First-principles data

At the HSE06 level, Cd31CmAsTe24S7 [Cm] shows a theoretical band gap of 1.5 eV.
According to r2SCAN, CsRb₂Sc₂AlF₁₂ [P-1] has a net moment of 0.0 μB/atom.
According to r2SCAN+rVV10, TeSe₂ [P-3m1] has a shear modulus of 19 GPa and a Young's modulus of 47 GPa.
According to r2SCAN, the (0001) surface of Ti4C3Bi [P63/mmc] has a surface energy of 0.4 J/m2.
At the r2SCAN level, SrSc₇As₄S₄ [Cmmm] shows a net moment of 0.0 μB/atom.
At the HSE06 level, ordered Sr₀.₅Ca₀.₅O₂H [P2₁/m] shows a theoretical band gap of 4.8 eV.
According to r2SCAN, interstitial He in CsPt8Si8 [I41/a] has a binding energy of one added He atom of -0.18 eV, a volume that one added He atom takes up of 1.1 Å³ and a change of the cell's net moment with one He atom added of 0.00 μB.
According to HSE06, KBe₆IBr₁₂ [R-3] has a theoretical least direct gap of 4.09 eV.
At the HSE06 level, CsTlMgSnO4 [R3] shows a theoretical band gap of 4.2 eV.
According to r2SCAN, ReIr₃ [P6₃/mmc] has a volume of 14 Å³/atom.
At the r2SCAN level, CrNiPt₂ [P4/mmm] shows a largest atomic moment of 2.97 μB, a magnetisation of 0.83 T, a size of the spin polarisation at Fermi level of 23 % and a lead of parallel spins over the best other order of 13 meV per magnetic atom.
At the r2SCAN level, PtCd [P2₁3] shows a density of 14.46 g/cm³, an energy above competing phases of 144 meV/atom, a cohesive energy of 3.63 eV/atom and a states at Fermi level of 0.41 per eV per atom.
According to LDA, Zr₃N [P6₃22] has an energy of formation of -1.1 eV/atom.
At the r2SCAN level, W₃TcSi₈ [P4/mmm] shows a shear modulus of 188 GPa and a Young's modulus of 443 GPa.
At the r2SCAN level, Ti₄W₈Au₃ [I4mm] shows a shear modulus of 101 GPa and a Young's modulus of 263 GPa.
According to r2SCAN, Tm₃CuGeS₇ [P6₃] has an energy of formation of -1.6 eV/atom.